Simulation summary

We ran PET-OMat-S (machine-learned potential) on Ca2RhIn3 in #194 and found that its single-crystal elastic constant C44 is 37.03 GPa, its Poisson's ratio ν_H in the Hill approximation is 0.276, its polycrystalline longitudinal sound velocity is 3.894 km s⁻¹, its transverse elastic wave velocity in the polycrystal is 2.166 km s⁻¹ and its θ_D from elastic constants is 249.5 K.

We ran SevenNet-0 (machine-learned potential) on Ni4Cu3Al in #139 and found that its single-crystal elastic constant C44 is 92.11 GPa, its Poisson's ratio ν_H in the Hill approximation is 0.359, its polycrystalline longitudinal sound velocity is 5.558 km s⁻¹, its transverse elastic wave velocity in the polycrystal is 2.608 km s⁻¹ and its θ_D from elastic constants is 388.4 K.